Formula; Space group; Method; Δn at 589 nm; Real refractive index (589 nm); Theoretical optical absorption edge minus bandgap [eV]; observed
CaLi2TeI2; R3m; an independent-particle absorption spectrum (r²SCAN+rVV10, shifted to HSE06's gap); 0.018; 2.10; 0.75; -
Ba3Si2O4Te3; R3m; an independent-particle absorption spectrum (r²SCAN, shifted to HSE06's gap); 0.125; 2.27; 0.75; -
RbNaO; P4/nmm; an independent-particle absorption spectrum (r²SCAN+rVV10, shifted to HSE06's gap); 0.025; 1.78; 0.14; -
SrAl2Te4; I422; an independent-particle absorption spectrum (r²SCAN+rVV10, shifted to HSE06's gap); 0.258; 2.82; 0.95; -
cesium zinc antimonide (CsZnSb); P63/mmc; an independent-particle absorption spectrum (r²SCAN+rVV10, shifted to HSE06's gap); 1.017; 3.21; 0.13; -
ScOBr; Pmmn; an independent-particle absorption spectrum (r²SCAN, shifted to HSE06's gap); 0.185; 1.95; 0.33; -
ZrHfO2Se2; P21; an independent-particle absorption spectrum (r²SCAN, shifted to HSE06's gap); 0.021; 2.87; 0.69; -
TaInOBr4; C2; an independent-particle absorption spectrum (r²SCAN+rVV10, shifted to HSE06's gap); 1.218; 3.02; 0.48; -
SiClF2; P21/c; an independent-particle absorption spectrum (r²SCAN+rVV10, shifted to HSE06's gap); 0.182; 1.69; 0.02; -
cadmium dichloride (CdCl2); R-3m; an independent-particle absorption spectrum (r²SCAN+rVV10, shifted to HSE06's gap); 0.043; 1.88; 0.25; refractive index = 1.85 (at 589 nm, middle principal value)